DFT results

DFT-r2SCAN predicts that orthorhombic Ir2PbGe (Pmc21, orthorhombic) (remark: doubtful: the cell and its end members may not have kept one structure) has an energy relative to the composition-weighted average of IrGe and IrPb in their Pnma forms of 138.6 meV/atom.
DFT-PBEsol predicts that orthorhombic Ir4Pb3Ge (Pmm2, orthorhombic) (remark: doubtful: the cell and its end members may not have kept one structure) has an energy relative to the composition-weighted average of IrGe and IrPb in their Pnma forms of 56.33 meV/atom.